Computed values

amorphous InGaZnO4, O atom (bonded to 2 In, 1 Ga and 1 Zn; 3.06 Å from the defect) at an O vacancy (charge +2; the missing O was bonded to 1 In, 1 Ga and 1 Zn; nearest metals In at 2.2 Å, Ga at 2.4 Å, Zn at 2.7 Å, Zn at 2.8 Å and In at 3.2 Å) by DFT-r2SCAN (remark: not checked against measurements; a learned potential made the glass; without the cell's charged background, about 0.2 eV higher per unit of positive charge; with the core hole its sign may differ) -> initial-state contribution to the O 1s binding energy shift from the average over O atoms in the defect-free film 0.28 eV, initial-state chemical shift of the O 1s XPS binding energy from the same atom's defect-free value 0.22 eV